First-principles data

Y4Mg3Rh2 in P2/m / r2SCAN+rVV10 / incompressibility 52 GPa
Pb$_{4}$InTe$_{5}$ in I4/mmm, tetragonal / r2SCAN+rVV10 / shear modulus 24 GPa / modulus of elasticity in tension 62 GPa